A defect pair of a missing Ga atom and S incorporated on the O sublattice in monoclinic gallium oxide (Ga site with 4 O neighbours at a mean 1.84 Å and O site with 3 Ga neighbours at a mean 1.87 Å, magnetic moment 1 μ_B at q = 0 and 0 μ_B at q = -1) was studied in HSE06 hybrid DFT (remark: the same atoms are lower as another defect; such barriers missed their lab check, and real ones can be far lower), where its classical capture barrier from the configuration-coordinate curves (electron capture at charge 0) equals 0.00 eV and its Marcus capture barrier (electron capture at charge 0) equals 0.00 eV.